1. monoclinic HfO2 [P21/c], La on Hf's site next to W on Hf's site, charge -2, spin 3/2, about C1 symmetry, nucleus: O with 3 Hf at 2.03 to 2.13 Å, 2.86 Å from the atom with the most spin: DD-PBE0 on HSE06 geometries isotropic ¹⁷O hyperfine coupling a -7.50 MHz, axial ¹⁷O hyperfine coupling b (A∥ = a + 2b) -1.35 MHz, quadrupole coupling eQVzz/h of ¹⁷O 2.39 MHz, net spin on the atom (in its Voronoi cell) 0.039 electrons
2. ferroelectric strontium bismuth tantalum oxide, point defect Mgᵢ: DFT (r2SCAN) Bader charge of the Mg atom (defect charge +2) 1.73 e, Bader charge of the Mg atom (defect charge 0) 1.70 e
3. diplatinum silicide [I4/mmm], freestanding 1.43 nm (112) film, conduction along [111̄] at 300 K, 7 atomic planes thick: PBEsol + non-self-consistent spin-orbit coupling on rescaled r2SCAN geometries (remark: not checked against measurements) ballistic conductance per width 9.90 G₀/nm, ballistic conductance per cross-sectional area 0.540 ×10¹⁵ S/m², ratio to the bulk's ballistic conductance per area 0.713, ratio to the bulk's conductivity (at the same constant relaxation time) 0.475
4. bare hexagonal La2O3(0001), Cl atom (bonded to Hf) of intact adsorbed HfCl4, coverage 0.83 per nm²: PBEsol ΔSCF on r2SCAN+rVV10 geometries (remark: not checked against measurements; a little less sure, as it converged slowly) core-level Cl 2p3/2 binding-energy shift (relative to Cl bonded to Hf in gaseous HfCl4) -2.86 eV
5. SiH₂I₂(ad) → SiHI₂(ad) + H(ad) on Co/Si-terminated CoSi(100) precovered with 8.5 × 10¹⁴ Cl atoms/cm², lateral cell area: 1.17 nm²: rev-vdW-DF2 (remark: this method missed its lab check on clean surfaces' barriers; the layer rearranges into a higher form than its reference, and a lower one may exist; it binds differently on the clean surface; the clean surface's value is doubtful) energy of the transition state less that on the clean surface, both relative to the gas 3.18 eV
6. alpha-Al2O3 [R-3c], C on Al's site, charge -1, no free-carrier scattering, averaged over directions: HSE06 (partly with r2SCAN force constants) + T-matrix and Boltzmann transport (remark: the same calculation in r2SCAN missed its lab check on dopants that give free carriers; the defect's scattering is probably a little low) lattice thermal conductivity at 300 K (1e17 defects/cm³) 37.3 W/(m K), lattice thermal conductivity at 300 K (1e18 defects/cm³) 37.2 W/(m K), lattice thermal conductivity at 300 K (1e19 defects/cm³) 35.9 W/(m K), lattice thermal conductivity at 300 K (1e20 defects/cm³) 28.3 W/(m K), lattice thermal conductivity at 300 K (1e21 defects/cm³) 14.7 W/(m K)
7. amorphous-phase TeO₂, reaction Te-O + H2O → Te-OH + H-O of one molecule with one Te-O bond, breaking one 2.11 Å bond, chosen for its low saddle-point energy, between an attacked Te with 4 O ligands and a leaving O linking 2 Te at an angle of 125°: PBE0-D3(BJ) on r2SCAN+rVV10 geometries (remark: a learned potential made the glass) calculated gap of the cell at Γ (before the molecule comes) 4.59 eV, calculated gap of the cell at Γ (with the molecule beside it, before it reacts) 4.75 eV, calculated gap of the cell at Γ (at the transition state) 4.40 eV, calculated gap of the cell at Γ (in the product) 4.25 eV
8. free-standing (111)-cut slab of CaF₂-type CeO₂ (Fm-3m) containing 6 cation planes, 1×2 cell, bare, 2 La on Ce sites and 1 O vacancy per 102 Å² cell, dopants in the outermost cation layer: one-shot HSE06 on r2SCAN+rVV10 orbitals and geometries (remark: not checked against measurements; the k-mesh can miss a band edge) ionisation energy (face near the dopants) 6.95 eV, ionisation energy (far face) 7.15 eV
9. bare W(110), reaction ZnEt* → Zn* + Et* (further dissociation; following ZnEt2 → ZnEt* + Et*; the grafted Zn is bonded to three W of the surface), 1.13 nm² cell: transition-state theory on RPBE//r2SCAN+rVV10 (remark: not checked against measurements; the saddle may be that of another motion) log10 of the rate constant of crossing the barrier in s⁻¹ (100 °C) 2.7, log10 of the rate constant of crossing the barrier in s⁻¹ (200 °C) 4.6, log10 of the rate constant of crossing the barrier in s⁻¹ (300 °C) 5.9, log10 of the rate constant of crossing the barrier in s⁻¹ (400 °C) 6.8
10. anatase titanium(IV) oxide, point defect Co_Ti, charge -2, spin 3/2, about C2 symmetry, nucleus: Ti with 6 O at 1.83 to 2.00 Å, 3.76 Å from the atom with the most spin, mean of 2 alike: hybrid DFT (HSE06) net spin on the atom (in its Voronoi cell) 0.015 electrons, net s spin on the atom (in its PAW sphere) 0.001 electrons, net d spin on the atom (in its PAW sphere) 0.016 electrons
11. cubic diamond (carbon), Hᵢ-V_C complex, net magnetization 2 μB (q = -1), 1 μB (q = -2): HISS (remark: such values missed their lab check) relaxation energy (charge -1, from the geometry of charge -2) 0.14 eV, Huang Rhys factor (charge -1, from the geometry of charge -2) 1.6, effective phonon energy (charge -1, along the -1/-2 configuration coordinate) 90 meV, relaxation energy (charge -2, from the geometry of charge -1) 0.14 eV, Huang Rhys factor (charge -2, from the geometry of charge -1) 1.6, effective phonon energy (charge -2, along the -1/-2 configuration coordinate) 91 meV
12. gas-phase dissociative ionization e⁻ + Si(OH)(OEt)2 → Si(OEt)2 + OH⁺ + 2 e⁻: CCSD(T)//ωB97X-D3(BJ) (remark: not checked against measurements) thermochemical threshold energy at 0 K 16.27 eV
13. lone hafnium atom on a free-standing one-layer 1T-TiS₂ membrane with one missing S atom in the top face: RPBE on r2SCAN+rVV10 geometries (remark: not checked against measurements; the atom pulls one of the sheet's from its place; a trap on the path costs more to leave; from below, a trap on the path costs more to leave) barrier to pass through the sheet from where it lands (from above) 0.85 eV, barrier to pass through the sheet from where it lands (from below) 0.83 eV
14. reaction Ru(CH2CHCHCH2)(PhEt)* → Ru(CH2CHCCH2)(PhEt)* + H* on Ru(10-15) precovered with 11.8 H per nm², 1.69 nm² cell, PhEt: ethylbenzene: harmonic transition-state theory on rev-vdW-DF2 (remark: this method missed its lab check on clean surfaces' barriers; may be too fast, as any rise to the separated fragments isn't counted) log10 of the reaction probability per collision from the gas (300 °C, if the layer doesn't block it) 0.0
15. clean Ta(110), ordered monolayer of the carboxylic acid C7H6O2 (R-COOH → RCOO* + ½ H2, R = phenyl), coverage 4.35 molecules nm⁻², 2 per surface cell: rev-vdW-DF2 (remark: a carboxylate has bent over, and binds through its carbon too) mean number of bonds to the surface 7 per molecule, mean bond length from the molecule's O to the surface's Ta 2.17 Å, mean bond length from the molecule's C to the surface's Ta 2.48 Å
16. LiF(100), ligand transfer F* + SiHCl(CH3)2 → Cl* + SiHF(CH3)2, which hands Cl to a top Li atom (originally bonded to 5 F), 1.18 nm² cell: r2SCAN+rVV10 (remark: not checked against measurements; the product has a lower form) reaction energy (from the separated reactants to the separated products) 1.59 eV, desorption energy of the gaseous product 1.11 eV
17. reaction Ru(acac)2(CO)2* + H* → Ru(acac)(CO)2* + Hacac* on Al-terminated RuAl(100), Hacac: acetylacetone (enol), acac: acetylacetonate: harmonic transition-state theory on rev-vdW-DF2 (remark: this method missed its lab check on barriers; the barrier may be too low, as DFT didn't follow the whole path; the barrier may be far too high, as the path may not begin at the reactant's lowest pose; only an estimate, as no saddle converged) log10 of the forward rate constant in s⁻¹ (200 °C, per site at unit coverages) -3.3, log10 of the forward rate constant in s⁻¹ (300 °C, per site at unit coverages) -0.2, log10 of the forward rate constant in s⁻¹ (400 °C, per site at unit coverages) 2.0
18. pseudomorphic Al0.25Ga0.75N on GaN(0001), N atom (bonded to 1 Al at 1.89 Å and 3 Ga at 1.95 to 1.96 Å; 3.3 Å from the defect's centre; 4.1 Å into the Al0.25Ga0.75N from the interface at the N face (000-1) of GaN) at an N vacancy (charge 0; spin moment 1 μB; 4.1 Å into the Al0.25Ga0.75N from the interface at the N face (000-1) of GaN) in a stack: HSE06 ΔSCF (remark: atoms' shifts narrowly missed their lab check; one small model of the interface; the alloy is an ordered stand-in; the mean of any spin-split line; includes this model's interface dipole) core-level N 1s binding-energy shift (relative to the mean line inside the GaN without the defect) -0.25 eV
19. decomposition of surface-bound Al(CH₂CHCH₂)I₂ to surface-bound AlI₂ and CH₂CHCH₂ on aluminum-terminated Ni₂Al₃(101̄1): RPBE//rev-vdW-DF2 (remark: this method puts whole depositions too far uphill) reaction energy (each species adsorbed separately) -0.32 eV
20. β-gallium sesquioxide, Oᵢ-Ge_Ga complex, charge 0, spin 1/2, on the Ga site with 4 O at a mean 1.84 Å, about C1 symmetry, nucleus: Ga with 5 O at 1.86 to 1.99 Å, 1.99 Å from the atom with the most spin: DD-PBE0 on HSE06 geometries (remark: this charge is never the stable one) quadrupole coupling eQVzz/h of ⁶⁹Ga 30.7 MHz, net spin on the atom (in its Voronoi cell) -0.001 electrons
21. gas-phase abstraction Ru(cymene)(chd) + OH → Ru(cyclo[C(CH(CH₂)(CH₃))CHCHC(CH₃)CHCH])(chd) + H₂O, chd: 1,3-cyclohexadiene, cymene: p-cymene: transition-state theory with Eckart tunneling on ωB97M-V//ωB97X-D3(BJ) (remark: not checked against measurements) log10 of the rate constant in cm³ molecule⁻¹ s⁻¹ (100 °C, high-pressure limit) -13.2, log10 of the rate constant in cm³ molecule⁻¹ s⁻¹ (200 °C, high-pressure limit) -13.2, log10 of the rate constant in cm³ molecule⁻¹ s⁻¹ (300 °C, high-pressure limit) -13.1, log10 of the rate constant in cm³ molecule⁻¹ s⁻¹ (400 °C, high-pressure limit) -13.1
22. gas-phase protolysis Sc(Me-amd)Cp2 + CH3OH → Sc(Me-amd)(CH3O)Cp + CpH, Me-amd: N,N'-dimethylacetamidinate: ωB97X-D3(BJ) reaction entropy at 298 K and 1 bar 23.8 J/(mol K), zero-point contribution to the reaction enthalpy -4.0 kJ/mol
23. dissociation of adsorbed HCOOH into adsorbed COOH and H on Rh(111) at an EtCp precoverage of 1.9 nm⁻², lateral cell area: 1.57 nm²: rev-vdW-DF2 (remark: this method missed its lab check on clean surfaces' barriers; any barrier to entering the layer is left out) energy of the transition state relative to the gas-phase reactant -0.20 eV
24. gas-phase dissociative ionization e⁻ + BMe2(NC4H8) → BMe2⁺ + NC4H8 + 2 e⁻, ligand: pyrrolidino: r2SCAN-D4//ωB97X-D3(BJ) (remark: not checked against measurements) thermochemical threshold energy at 0 K 11.02 eV